Simulation summary

According to vdW-DF2, As at the Se position (As_{Se}) (next to 3 Nb) in NbWSe4 (P-6m2, no. 187) (1 in every 16 substituted) has a near-Fermi-level density of states (DOS, window half-width ≈ 0.4 eV) of 0.445 states/eV per atom. According to r2SCAN, Ni8GeSi7 (Pm, no. 6) has a near-Fermi-level density of states (DOS, window half-width ≈ 0.4 eV) of 0.263 states/eV per atom.